## AgHoO₂ (silver holmium oxide) (R3̄m, No. 166)
r2SCAN-L results
remark: not the ground state
magnetic moment: 1.0 μB per atom

## Hf₂O₈SiTi (P2/m, No. 10)
MS1 results
remark: doubtful: it includes the strain energy of another functional's geometry
ΔH_f: -3.2 eV atom⁻¹

## ZrFeS2 (Pmma)
SevenNet-l3i5 (machine-learned potential) results
remark: not the ground state
VRH shear modulus G: 39.89 GPa
Hill-averaged Young's modulus: 105.2 GPa
Poisson's ratio (Voigt–Reuss–Hill average): 0.319
longitudinal sound velocity v_l (polycrystalline): 5.393 km/s
polycrystalline shear wave velocity: 2.781 km/s
Θ_D (elastic): 360.6 K

## CaFeNiSi₂ (calcium iron nickel silicide) (C2, No. 5)
SevenNet-0 (machine-learned potential) results
VRH shear modulus G: 42.34 GPa
Hill-averaged Young's modulus: 111.9 GPa
highest phonon frequency at q = 0 for the cell used in the calculation: 382.6 cm⁻¹
ΔE relative to the I4̄m2 configuration: 5.212 meV per atom
Poisson's ratio (Voigt–Reuss–Hill average): 0.321
longitudinal sound velocity v_l (polycrystalline): 5.930 km/s

## ordered Hf₀.₅Ti₀.₅Rh₃ (P4/mmm, No. 123)
DFT-PBEsol results
cell volume per atom: 14 A^3/atom

## HgSnSe (P3m1)
DFT (LDA) results
computed VBM–CBM gap: 0.0 eV

## Cu₄InSn₂Sb (copper indium tin antimonide) (Pmm2, No. 25)
DFT-r2SCAN results
density of states within about 0.2 eV of the Fermi energy: 0.308 states/eV per atom
VRH shear modulus G: 32.28 GPa
Hill-averaged Young's modulus: 85.67 GPa
Poisson's ratio (Voigt–Reuss–Hill average): 0.327
longitudinal sound velocity v_l (polycrystalline): 3.888 km/s
polycrystalline shear wave velocity: 1.972 km/s

## Al-Ru-Co-Cu compound Al₄Ru₂CoCu (Amm2, No. 38)
PET-OMat-S (machine-learned potential) results
min. optical phonon freq. at Γ (imag. as negative): 146.4 cm⁻¹